DFT results

Formula, Symmetry, Theory, Result
Be8Pd7Mn, "Pm-3m, No. 221", r²SCAN, rigidity modulus 72.6 GPa; tensile modulus 191 GPa
VSr5Sb4, "P1, No. 1", r²SCAN, heat of formation -1.10 eV per atom